Computed values

crystal & symmetry & functional & B0 [GPa] \\
\hline
Zr2CoPtSi2 & C2/m & HSE & 195 \\
BeCdO2 & I-42d & PET-OMat-S (machine-learned potential) & 137 \\
CaPbTe2 & P4/mmm & r²SCAN & 41 \\
ThSnSe3 & P21/m & MACE-MPA-0 (machine-learned potential) & 36 \\